Calculated properties

free-standing (110) slab of zinc blende (F-43m) ZnO, 10 cation layers thick, indexed on a 4.5 × 4.5 × 4.5 Å cell, 2×2 cell, with 6 H2O taken up on each face per 58 Å² cell; one-shot HSE06 on r2SCAN+rVV10 orbitals and geometries (remark: not checked against measurements); energy with respect to bulk wurtzite (P63mc) and gas-phase H2O at 0 K: -76.8 meV per cation; energy of the parent crystal relative to bulk wurtzite (P63mc): 22.6 meV per cation